Computed values

crystal  symmetry  functional  shear elastic modulus [GPa]  modulus of elasticity in tension [GPa]
Ca1 Cu1 Zn2  #63  r2SCAN  26  65